Relaxed structures from a DFT study of amorphous Ru24W36N40; melt-quenched

They can include metastable forms, forms that only their symmetry keeps from distorting, and reference structures, such as a clean host or a free molecule. Many lattices were held, and may come from another functional. Learned potentials proposed many of the starting structures, and made any amorphous part.

A cell of the glass (56 N, 34 Ru and 50 W atoms), relaxed in PBEsol with its volume free:
140
Lattice="11.9608 0 0 0 11.9608 0 0 0 11.9608" pbc="T T T"
N 2.47 1.806 0.157
Ru 1.627 8.878 0.296
N 1.853 4.584 0.447
N 10.994 0.522 0.594
W 3.124 6.092 0.644
Ru 10.947 9.045 0.578
Ru 2.449 11.645 0.643
N 10.55 5.891 0.679
W 9.211 11.661 0.678
N 9.068 3.246 0.785
W 0.575 1.762 0.871
W 3.909 9.465 0.999
N 5.629 8.459 1.186
N 7.69 5.54 1.253
N 11.621 3.469 1.413
W 5.737 4.902 1.5
W 0.382 5.639 1.454
W 7.296 7.477 1.53
Ru 2.921 3.291 1.636
N 0.34 7.763 1.572
Ru 6.571 10.136 1.694
Ru 0.04 11.462 2.081
Ru 9.074 9.333 2.327
N 8.247 11.235 2.326
N 3.822 1.71 2.485
W 9.934 2.99 2.477
W 4.659 11.792 2.595
Ru 4.847 7.032 2.662
W 2.056 7.489 2.654
N 3.702 8.745 2.869
Ru 2.133 10.172 2.872
N 6.462 3.773 3.049
W 2.065 0.882 3.099
Ru 0.662 3.543 3.184
N 11.562 5.216 3.216
W 11.676 9.025 3.229
N 9.62 1.298 3.291
Ru 3.071 5.153 3.329
Ru 7.811 5.635 3.278
N 8.403 7.562 3.287
N 6.265 0.764 3.596
W 5.189 2.378 3.668
N 9.222 4.238 3.743
W 9.8 11.365 3.821
W 11.53 1.422 4.06
W 7.19 11.013 4.073
N 11.376 7.28 4.242
W 4.908 9.51 4.246
W 5.41 5.023 4.348
N 1.528 2.247 4.513
W 0.894 5.853 4.63
N 2.266 7.336 4.621
W 10.058 5.817 4.741
Ru 0.361 11.019 4.786
Ru 7.698 3.467 4.885
W 8.834 8.722 4.896
N 6.872 9.185 4.929
N 10.692 9.65 4.867
W 3.092 11.291 4.946
N 4.369 3.468 5.224
Ru 5.381 0.387 5.423
W 4.065 7.124 5.55
Ru 2.085 9.052 5.574
N 8.747 11.271 5.551
N 10.762 2.034 5.728
N 5.838 6.42 5.699
N 8.594 6.9 5.695
W 3.14 1.954 5.792
N 11.403 4.779 5.902
Ru 2.984 4.72 6.014
W 0.568 3.099 6.096
Ru 11.579 7.895 6.069
W 7.374 5.437 6.307
N 7.467 2.026 6.372
N 11.89 11.627 6.733
N 2.874 0.139 6.818
W 5.652 2.833 6.794
W 9.323 2.277 6.921
W 6.588 9.255 6.917
N 4.681 8.393 7.047
Ru 4.104 10.327 7.045
W 7.471 11.916 6.986
Ru 9.889 4.672 7.216
N 2.818 6.229 7.291
W 0.771 5.462 7.392
W 0.418 9.886 7.444
W 9.382 7.285 7.533
Ru 9.217 10.091 7.48
Ru 1.24 0.987 7.602
N 5.975 4.73 7.694
N 7.259 7.475 7.76
N 10.834 8.701 7.826
W 2.882 8.125 7.962
W 4.137 0.842 8.227
Ru 2.388 3.269 8.206
W 10.868 0.305 8.391
W 4.27 5.475 8.548
N 5.624 2.113 8.56
N 9.962 1.962 8.819
Ru 11.661 3.14 8.757
N 7.212 0.332 8.916
Ru 5.457 7.828 8.851
N 1.673 9.5 8.883
W 7.223 5.52 9.128
Ru 5.947 10.658 9.053
N 0.757 6.123 9.282
Ru 10.777 5.646 9.398
N 8.965 6.622 9.437
W 7.933 8.633 9.382
Ru 9.127 3.544 9.544
N 3.204 1.974 9.564
Ru 10.549 9.508 9.727
N 3.269 4.358 9.761
N 7.147 3.685 9.892
N 4.489 11.751 9.894
W 0.82 8.003 9.978
W 3.232 10.254 9.973
W 8.518 11.236 9.962
W 1.365 1.586 10.128
W 6.904 1.792 10.246
N 10.497 11.481 10.169
W 1.325 4.582 10.432
Ru 3.52 7.723 10.586
N 1.86 11.608 10.565
N 10.929 7.839 10.812
N 0.116 2.99 10.887
Ru 5.739 6.204 10.991
W 5.827 8.946 11.111
W 3.896 2.933 11.226
N 8.166 0.772 11.441
N 5.382 1.785 11.425
N 1.784 7.024 11.423
N 7.375 7.542 11.367
W 0.101 11.156 11.406
W 9.32 6.851 11.464
Ru 7.848 4.438 11.614
W 10.495 4.137 11.741
Ru 5.052 11.457 11.749
Ru 8.48 9.43 11.8
N 4.606 4.762 11.854

A cell of the glass (56 N, 34 Ru and 50 W atoms), relaxed in PBEsol with its volume free:
140
Lattice="12.0054 0 0 0 12.0054 0 0 0 12.0054" pbc="T T T"
Ru 1.864 8.582 0.135
Ru 1.159 0.568 0.202
N 11.2 0.558 0.167
W 4.432 7.986 0.212
Ru 5.819 0.469 0.344
Ru 3.459 1.603 0.433
W 2.238 6.02 0.62
Ru 9.071 6.458 0.601
N 9.821 10.343 0.551
N 6.974 6.704 0.661
W 6.768 4.716 0.974
W 1.255 3.247 1.161
Ru 10.821 4.365 1.33
Ru 11.696 6.963 1.28
W 8.761 2.763 1.562
W 8.304 11.102 1.714
N 4.893 1.53 1.752
N 3.722 7.073 1.845
N 9.307 0.806 1.859
W 6.966 8.291 1.914
Ru 9.757 8.878 1.927
Ru 0.455 9.878 1.908
W 11.272 1.37 2.008
Ru 3.019 9.923 1.998
N 2.215 4.649 2.135
N 5.245 4.985 2.182
N 6.998 3.044 2.332
Ru 5.585 10.611 2.259
W 1.745 0.066 2.542
N 9.249 4.374 2.637
Ru 1.874 7.675 2.59
N 11.743 11.541 2.755
W 6.368 1.161 3.051
W 9.967 6.136 3.133
N 8.168 9.512 3.056
W 3.536 2.18 3.156
W 3.632 5.545 3.193
W 0.606 5.131 3.319
W 4.391 8.261 3.449
N 6.296 7.448 3.49
N 3.409 0.31 3.677
W 5.759 3.835 3.689
Ru 8.981 0.827 3.809
Ru 0.903 2.405 3.78
Ru 10.421 3.268 3.817
W 11.557 8.587 3.906
Ru 7.245 10.911 4.319
N 3.776 3.812 4.378
N 11.514 6.641 4.365
Ru 2.006 9.637 4.505
W 4.534 10.954 4.635
W 11.841 0.057 4.696
W 8.039 8.352 4.656
N 6.723 5.01 4.775
N 8.755 6.463 4.766
N 6.088 0.408 4.893
N 0.207 4.012 4.914
N 3.737 6.721 4.851
N 9.895 8.876 5.086
N 3.941 9.137 5.148
N 0.156 10.068 5.141
N 9.941 11.689 5.144
W 1.681 6.92 5.174
W 5.669 6.556 5.309
N 9.253 3.184 5.426
W 2.591 0.773 5.468
W 2.116 3.828 5.628
W 7.338 1.882 5.685
Ru 4.476 2.604 5.864
W 8.369 4.894 5.94
W 10.26 6.988 6.089
W 9.901 1.47 6.23
N 6.616 8.031 6.159
N 0.908 0.157 6.382
Ru 10.841 4.24 6.386
W 9.325 10.348 6.452
N 2.151 5.505 6.622
N 0.282 7.048 6.647
N 3.679 11.555 6.639
Ru 0.387 2.038 6.701
N 7.098 3.525 6.777
W 0.546 9.007 6.792
W 5.573 0.302 6.855
W 3.308 9.624 6.945
Ru 6.925 9.787 6.861
N 5.266 5.704 7.052
N 10.799 9.756 7.474
N 5.055 2.036 7.686
Ru 7.951 0.157 7.783
Ru 6.917 6.871 7.801
W 5.623 3.998 8.024
Ru 1.143 4.34 8.033
Ru 3.522 5.374 8.022
N 1.678 10.246 8.045
Ru 8.276 2.873 8.303
Ru 9.093 5.577 8.307
Ru 9.687 8.2 8.291
N 4.111 8.438 8.282
N 6.292 11.068 8.278
W 1.016 0.106 8.361
Ru 3.378 2.854 8.418
W 11.668 6.324 8.398
W 10.748 3.296 8.645
Ru 10.393 0.86 8.686
N 1.044 7.754 8.953
N 2.426 1.121 9.144
N 8.345 7.157 9.241
W 5.442 9.639 9.368
W 4.735 6.978 9.575
W 2.522 9.121 9.621
N 11.69 11.719 9.619
N 8.864 11.997 9.647
N 10.461 5.065 9.689
N 3.745 10.79 9.898
N 0.227 3.449 9.959
Ru 6.781 4.818 10.046
Ru 2.04 6.386 10.036
N 7.275 9.303 10.149
W 4.121 0.752 10.168
W 7.839 1.56 10.248
N 10.198 9.305 10.195
N 5.984 1.186 10.364
W 11.656 8.092 10.44
W 1.904 2.654 10.459
W 4.025 4.332 10.513
W 7.035 7.415 10.738
N 0.966 9.668 10.771
W 8.747 10.454 10.798
W 9.114 4.213 10.954
W 11.949 5.154 11.166
N 3.747 6.233 11.208
Ru 11.142 2.424 11.432
W 11.414 10.779 11.384
N 9.049 2.328 11.628
N 5.687 4.203 11.578
N 10.766 6.76 11.564
Ru 6.421 9.873 11.908
W 4.007 10.591 11.939
N 2.9 3.45 11.993
N 7.552 11.677 11.968

A cell of the glass (56 N, 34 Ru and 50 W atoms), relaxed in PBEsol with its volume free:
140
Lattice="11.9558 0 0 0 11.9558 0 0 0 11.9558" pbc="T T T"
N 5.445 1.878 0.191
W 10.554 6.476 0.184
W 1.471 5.328 0.279
Ru 1.902 2.268 0.45
W 11.194 1.161 0.504
N 10.316 8.698 0.589
N 0.502 6.963 0.731
W 4.718 8.55 0.778
N 0.812 9.854 0.808
N 3.442 9.975 0.805
Ru 7.846 6.513 0.891
W 2.042 11.443 0.891
W 7.233 1.421 0.972
Ru 7.113 9.387 1.095
N 6.595 11.401 1.137
N 10.609 11.422 1.147
N 7.257 3.472 1.5
N 1.194 3.845 1.51
W 9.305 4.009 1.506
N 0.853 1.018 1.63
N 10.817 2.722 1.707
Ru 3.745 6.481 1.707
N 4.402 3.776 1.751
Ru 4.353 1.752 1.965
W 0.056 8.409 1.958
W 4.753 10.988 2.03
W 5.924 5.029 2.091
W 9.237 8.322 2.211
N 3.15 0.183 2.487
N 8.069 1.217 2.779
W 2.69 3.723 2.831
Ru 6.147 7.615 2.816
W 8.002 11.212 2.845
Ru 10.086 5.927 2.887
Ru 11.926 3.706 3.144
N 1.612 8.318 3.142
N 7.596 9.035 3.094
Ru 10.353 10.951 3.165
W 9.919 1.799 3.291
Ru 1.563 6.275 3.402
W 1.51 1.046 3.456
N 5.669 2.228 3.547
W 7.439 3.068 3.472
N 10.614 8.936 3.455
W 3.583 8.236 3.605
N 11.513 0.653 3.898
N 5.858 5.929 3.923
N 4.378 10.209 3.871
W 7.853 5.684 4.104
Ru 3.93 5.555 4.185
N 2.485 2.479 4.426
W 6.206 9.704 4.369
N 1.638 11.288 4.449
Ru 0.034 8.091 4.571
N 7.46 11.257 4.726
W 4.452 2.446 4.925
Ru 9.641 3.891 4.955
N 9.693 5.964 4.974
W 11.658 5.545 5.086
N 4.075 0.589 5.249
N 7.562 3.941 5.232
Ru 1.803 4.162 5.235
N 10.163 10.809 5.318
N 9.629 1.912 5.365
W 11.683 2.261 5.411
N 2.878 8.801 5.518
W 3.198 10.795 5.493
W 5.747 7.14 5.585
W 0.109 11.544 5.633
W 8.811 0.246 5.915
W 2.414 6.842 5.867
N 7.509 6.449 6.086
N 6.066 9.03 6.224
N 5.398 3.396 6.314
Ru 1.252 9.216 6.623
W 10.348 9.189 6.601
N 4.209 6.878 6.801
Ru 4.965 0.353 6.93
W 4.159 4.8 6.884
N 7.102 0.46 7.046
W 6.941 4.592 7.024
W 9.338 6.439 7.011
N 0.374 0.946 7.1
Ru 11.812 6.989 7.083
N 11.713 10.412 7.339
Ru 11.151 4.287 7.407
N 8.649 10.109 7.392
W 6.626 10.43 7.425
Ru 1.342 2.644 7.619
Ru 1.617 5.213 7.635
Ru 2.162 0.167 7.811
N 9.749 0.383 7.751
Ru 3.519 9.925 7.891
N 3.033 3.659 8.089
W 8.243 1.806 8.238
N 9.802 3.119 8.358
N 8.371 5.369 8.398
Ru 8.369 8.427 8.384
N 6.883 3.168 8.595
W 4.978 6.757 8.629
N 5.042 1.167 8.689
W 11.139 1.581 8.703
N 6.621 7.696 8.696
W 1.789 7.762 8.772
N 3.725 8.263 8.902
W 10.008 10.617 8.857
W 0.839 10.213 9.077
W 3.3 1.933 9.229
Ru 10.858 8.151 9.28
N 6.527 10.379 9.433
W 4.742 11.29 9.45
Ru 5.621 4.379 9.57
W 2.93 5.032 9.722
Ru 0.292 5.893 9.691
N 7.837 0.714 9.777
W 9.803 4.801 9.757
N 11.539 11.656 9.838
W 7.528 6.393 10.048
W 6.17 1.842 10.213
W 0.503 3.275 10.348
N 9.619 6.788 10.352
Ru 1.363 0.407 10.514
N 2.549 3.188 10.618
Ru 6.235 8.694 10.572
N 10.859 1.953 10.682
Ru 3.513 7.441 10.722
N 9.162 10.531 10.682
Ru 3.074 10.12 10.753
Ru 8.759 1.942 11.082
Ru 0.85 8.209 11.117
W 8.831 8.529 11.108
W 7.33 11.203 11.083
N 11.556 4.855 11.308
N 9.243 3.84 11.433
Ru 3.958 0.648 11.512
W 11.228 10.315 11.463
W 7.269 4.173 11.579
W 4.227 3.477 11.719
N 3.399 5.476 11.731
Ru 5.475 6.036 11.661

A cell of the glass (56 N, 34 Ru and 50 W atoms), relaxed in PBEsol with its volume free:
140
Lattice="11.9451 0 0 0 11.9451 0 0 0 11.9451" pbc="T T T"
W 10.605 6.48 0.24
N 5.551 1.856 0.285
W 1.49 5.387 0.433
W 11.132 1.2 0.523
Ru 1.926 2.205 0.5
N 10.289 8.707 0.58
W 4.745 8.522 0.733
Ru 7.802 6.457 0.783
N 0.564 7.048 0.823
N 0.801 9.919 0.781
N 3.493 9.973 0.764
W 2.091 11.454 0.934
W 7.363 1.404 0.971
W 9.393 3.937 1.072
Ru 7.113 9.357 1.064
N 6.616 11.384 1.171
N 10.586 11.436 1.188
N 7.37 3.515 1.452
N 1.283 3.799 1.545
N 0.821 0.983 1.642
Ru 3.76 6.51 1.691
N 10.851 2.728 1.822
N 4.386 3.773 1.848
W 11.943 8.527 1.957
W 4.765 10.976 2.03
Ru 4.393 1.77 2.084
W 5.926 5.036 2.05
W 9.176 8.237 2.18
N 3.168 0.19 2.525
Ru 9.926 5.781 2.752
Ru 6.152 7.549 2.807
N 7.937 1.167 2.896
W 7.973 11.161 2.863
W 2.679 3.721 2.97
N 1.631 8.471 3.093
N 7.57 9 3.063
W 9.849 1.716 3.181
Ru 0.029 3.752 3.174
Ru 1.506 6.44 3.21
Ru 10.398 10.844 3.185
W 7.474 3.091 3.383
W 1.474 1.025 3.479
N 10.516 8.82 3.469
W 3.58 8.252 3.588
N 5.692 2.318 3.661
N 11.455 0.569 3.848
N 5.751 5.881 3.944
N 4.379 10.206 3.875
Ru 3.817 5.536 4.206
W 7.771 5.681 4.157
W 6.191 9.646 4.366
N 2.405 2.467 4.521
Ru 0.111 8.272 4.541
N 1.656 11.288 4.488
W 11.635 5.664 4.843
N 7.466 11.158 4.771
Ru 9.626 3.871 4.872
N 9.663 5.952 4.867
W 4.396 2.461 4.974
N 7.539 3.888 5.206
N 4.097 0.584 5.255
N 9.569 1.878 5.269
N 10.138 10.763 5.319
W 11.631 2.166 5.357
Ru 1.616 4.05 5.477
N 2.869 8.792 5.528
W 3.228 10.792 5.506
W 5.7 7.132 5.601
W 0.081 11.509 5.631
W 2.356 6.858 5.825
W 8.804 0.221 5.907
N 7.478 6.465 6.114
N 6.017 9.021 6.238
N 5.336 3.443 6.341
W 10.325 9.17 6.607
Ru 1.275 9.282 6.655
N 4.149 6.846 6.796
W 4.048 4.805 6.89
Ru 11.839 6.996 6.897
Ru 4.932 0.353 6.962
N 7.091 0.477 7.033
W 6.943 4.607 6.955
W 9.365 6.425 6.965
N 0.349 0.958 7.097
Ru 11.232 4.246 7.101
N 8.617 10.083 7.388
W 6.61 10.435 7.414
N 11.673 10.397 7.372
N 9.733 0.379 7.738
Ru 1.345 2.603 7.738
Ru 1.577 5.268 7.782
Ru 2.114 0.145 7.851
Ru 3.569 9.972 7.916
W 8.237 1.83 8.197
N 9.856 3.162 8.171
N 3.022 3.696 8.221
N 8.394 5.365 8.346
Ru 8.391 8.393 8.385
N 6.888 3.152 8.562
W 4.947 6.77 8.626
N 5.021 1.168 8.718
W 11.091 1.637 8.683
N 6.643 7.626 8.657
W 1.732 7.7 8.705
N 3.666 8.273 8.8
W 9.989 10.598 8.82
W 0.787 10.2 9.129
Ru 10.873 7.924 9.227
W 3.293 1.917 9.279
W 10.11 4.931 9.448
N 6.607 10.345 9.415
Ru 5.614 4.343 9.495
W 4.837 11.282 9.51
N 7.846 0.718 9.752
N 11.493 11.684 9.825
W 3.01 5.056 9.861
Ru 0.494 5.973 10.036
W 7.532 6.307 9.984
W 6.197 1.795 10.234
W 0.52 3.329 10.439
N 9.625 6.716 10.4
Ru 1.303 0.441 10.53
Ru 6.27 8.635 10.502
Ru 3.533 7.612 10.64
N 10.907 2.011 10.653
N 2.558 3.166 10.688
Ru 3.023 10.244 10.724
N 9.175 10.471 10.668
Ru 8.863 1.986 10.922
N 9.095 3.966 10.946
W 8.834 8.473 11.074
W 7.351 11.203 11.097
Ru 0.876 8.324 11.156
W 7.163 4.095 11.507
W 11.175 10.384 11.466
Ru 4.018 0.684 11.585
N 11.48 4.722 11.573
Ru 5.357 6.011 11.575
W 4.249 3.394 11.803
N 3.42 5.264 11.913
